Computed values

- YSc2InC (P4/mmm, tetragonal): HSE density of electronic states g(E) within roughly 0.2 eV on either side of the Fermi level 0.088 states/eV per atom, shear modulus (VRH average) 83.57 GPa, E_Hill 194.9 GPa, elastic stiffness c11 207.9 GPa, elastic stiffness c12 54.79 GPa, elastic stiffness c13 32.74 GPa
- Sc2BC2 (I4/mmm, tetragonal): r²SCAN density of electronic states g(E) within roughly 0.2 eV on either side of the Fermi level 0.353 states/eV per atom
- BaIrRh2In4 (R-3m, rhombohedral), +4.5% (11-20) biaxial strain, out-of-plane dimension fixed: GGA-PBEsol density of electronic states g(E) within roughly 0.2 eV on either side of the Fermi level 0.588 states/eV per atom, strain-induced change in total energy 41.27 meV/atom, avg. in-plane stress (+ = tension) 5.840 GPa
- Zr2InN (R3m, rhombohedral), at the lattice parameters of Ti2InN: GGA-PBEsol density of electronic states g(E) within roughly 0.2 eV on either side of the Fermi level 0.395 states/eV per atom, average Fermi velocity 4.012 10⁵ m/s
- metallic rhodium: r²SCAN density of electronic states g(E) within roughly 0.2 eV on either side of the Fermi level 1.258 states/eV per atom, average Fermi velocity 6.345 10⁵ m/s
- Sc4PtNi2Ga (R-3m): HSEsol density of electronic states g(E) within roughly 0.2 eV on either side of the Fermi level 0.488 states/eV per atom, shear modulus (VRH average) 48.84 GPa, E_Hill 129.1 GPa, elastic stiffness c11 191.3 GPa, elastic stiffness c12 91.75 GPa, elastic stiffness c13 82.08 GPa
- ordered ScAs0.5Sb0.5 (R-3m, rhombohedral): LDA density of electronic states g(E) within roughly 0.2 eV on either side of the Fermi level 0.196 states/eV per atom, average Fermi velocity 6.356 10⁵ m/s
- Fe5Pt2 (C2/m, monoclinic): r²SCAN density of electronic states g(E) within roughly 0.2 eV on either side of the Fermi level 0.580 states/eV per atom, spin polarization P close to the Fermi level -54.48 %, maximum spin magnetic moment on a single atom 2.998 μ_B
- Rh5MgAl4 (P4/mmm, tetragonal): HSE density of electronic states g(E) within roughly 0.2 eV on either side of the Fermi level 0.126 states/eV per atom
- Mn3AlTe6 (Pm, monoclinic), under 4.5 GPa: v2-sregTM density of electronic states g(E) within roughly 0.2 eV on either side of the Fermi level 0.452 states/eV per atom, spin polarization P close to the Fermi level -3.05 %, maximum spin magnetic moment on a single atom 3.480 μ_B
- ScTiN (P-6m2, hexagonal), under 10 GPa: GGA-PBEsol (remark: doubtful: the average over energy may be far from the value at the Fermi level itself, and can even change the other way) density of electronic states g(E) within roughly 0.2 eV on either side of the Fermi level 0.424 states/eV per atom
- RhCo3Ag3Cu (P-4m2, tetragonal): r²SCAN (remark: doubtful: it relaxed to a cell whose proportions differ from the given one's by over 8%) density of electronic states g(E) within roughly 0.2 eV on either side of the Fermi level 0.663 states/eV per atom, spin polarization P close to the Fermi level -58.32 %, maximum spin magnetic moment on a single atom 2.103 μ_B
- Ti3Nb2Ru3 (Cmmm, orthorhombic), under +3% shear between [010] and [100]: vdW-DF-cx density of electronic states g(E) within roughly 0.2 eV on either side of the Fermi level 0.727 states/eV per atom
- ordered Sn0.375Ge0.625 (R3m, rhombohedral): GGA-PBEsol density of electronic states g(E) within roughly 0.2 eV on either side of the Fermi level 0.125 states/eV per atom
- Fe3GaAl2 (P4/mmm, tetragonal): PBEsol+SOC (remark: doubtful) density of electronic states g(E) within roughly 0.2 eV on either side of the Fermi level 1.073 states/eV per atom
- tantalum monocarbide (P-62m, hexagonal), -3% (10-10) biaxial strain, out-of-plane dimension fixed: GGA-PBEsol density of electronic states g(E) within roughly 0.2 eV on either side of the Fermi level 0.624 states/eV per atom, strain-induced change in total energy 47.56 meV/atom, avg. in-plane stress (+ = tension) -22.57 GPa